{"formula": "trigonal SrH₂S₂", "sg": "P3̄m1", "case": "neutral missing strontium atom, supercell of 45 atoms", "xc": "r²SCANh", "remark": "doubtful: the result may have an error that comes from the set-up or the analysis", "largest atomic spin magnetic moment [μ_B]": 0.063}
{"formula": "cubic Rb₂AgFeF₆", "sg": "Fm3̄m", "case": "magnesium incorporated on the silver sublattice, substitution level 1/4", "xc": "mBEEF", "remark": "not the ground state", "largest atomic spin magnetic moment [μ_B]": 4.233}